First-principles data

Crystal  Space group  Case  Functional  Remark  Specific surface energy [J/m2]  experiment
CdSnO3 (cadmium metastannate)  C2/m  (1 0 0) face, 17.4 Å thick  PBE+D3  doubtful: it includes the strain energy of another functional's geometry  0.97  -
(0 1 0) TaNbCN surface  Cm  6.0 Å thick  PBE  -  2.74  -
(1 1 1) L12 Fe3Ni surface  -  4.1 Å thick  PBEsol  doubtful: it includes the strain energy of another functional's geometry  2.49  -
(1 0 0) ordered PtGe0.5Si0.5 surface  Pmn21  5.5 Å thick  PBE  -  1.23  -
CsCl-type CsI  Pm-3m  (110) surface, 6.6 Å film  PET-OMAD-S (machine-learned potential)  -  0.11  -
(11-20) BaAg2S2 surface  P-3m1  4.3 Å thick  MACE-MPA-0 (machine-learned potential)  -  0.35  -
(0 1 0) In4O3Te3 surface  Cm  8.3 Å thick  PBEsol  -  0.35  -
(1 1 0) CdIn surface  P4/nmm  8.9 Å thick  PW91  -  0.45  -
CoNiCu  P3m1  (11-20) surface, 4.9 Å film  PBEsol  -  2.49  -
(0 1 0) ordered Mg0.5Zn0.5O surface  Pmc21  11.2 Å thick  LDA  doubtful: it includes the strain energy of another functional's geometry  1.55  -
WSiO4  I41md  (110) surface, 6.5 Å film  r2SCAN  -  1.13  -
antifluorite Mg2Sn  Fm-3m  (110) surface, 11.9 Å film  PET-OMAD-S (machine-learned potential)  -  0.66  -
(1 0 0) NiPdSi2 surface  P21  13.5 Å thick  PBEsol  -  1.10  -
(0001) beta-silicon nitride surface  -  5.8 Å thick  CHGNet 0.3.0 (machine-learned potential)  -  2.21  Si3N4 (phase not stated): mean surface energy = 1.8 J/m² (clean powder surface)
(1 1 1) vacancy-ordered double perovskite rubidium hexabromostannate surface  -  12.7 Å thick  LDA  -  0.16  -
(0 0 1) scheelite-type zirconium silicate surface  -  10.6 Å thick  PET-OMAD-S+D3(BJ) (machine-learned potential)  -  1.48  -
CuBi  P63/mmc  (11-20) surface, 8.7 Å film  PBEsol  -  0.70  -
Cd2SSe  R-3m  (11-20) surface, 7.9 Å film  PBE  -  0.42  -
(1 1 0) B2 ruthenium monosilicide surface  -  12.4 Å thick  RPBE  doubtful: it includes the strain energy of another functional's geometry  1.31  -
(0 0 1) Nb2HfO6 surface  P42/mnm  4.5 Å thick  PBEsol  -  1.48  -
NiSi2  Fm-3m  (111) surface, 15.7 Å film  PBE  -  1.02  -
(10-10) MgAg surface  R-3m  6.0 Å thick  PBE  doubtful: it includes the strain energy of another functional's geometry  0.95  -
(0 1 0) YScInN3 surface  Imm2  9.4 Å thick  LDA  doubtful: it includes the strain energy of another functional's geometry  1.24  -
MgO  F-43m  (110) surface, 11.2 Å film  rigid-ion Morse (force field)  -  1.28  MgO (Fm-3m): mean surface energy = 1 J/m² (298 K)
(11-20) In2CS surface  P3m1  5.7 Å thick  LDA  doubtful: it includes the strain energy of another functional's geometry  1.05  -
TiSiGe  F222  (110) surface, 8.4 Å film  PBEsol  -  2.14  -
(1 0 0) Ga3Al2P2As3 surface  Imm2  8.0 Å thick  r2SCAN+D3(BJ)  doubtful: it includes the strain energy of another functional's geometry  0.97  -
(1 1 1) MnCo3 surface  Pm-3m  5.9 Å thick  PET-OMat-S (machine-learned potential)  -  2.34  -
(11-20) bismuth-I surface  -  13.8 Å thick  PBEsol  doubtful: it includes the strain energy of another functional's geometry  0.48  Bi (phase not stated): mean surface energy = 0.55 J/m² (523 K, approximate value)
(10-10) GaNbC2 surface  P63mc  5.9 Å thick  PET-OMat-S+D3(BJ) (machine-learned potential)  -  1.74  -
(1 1 0) gamma-titanium aluminide surface  -  6.0 Å thick  PBEsol  -  1.88  -
Nb3Sn  Pm-3m  (111) surface, 4.8 Å film  PET-OMat-S (machine-learned potential)  -  1.51  -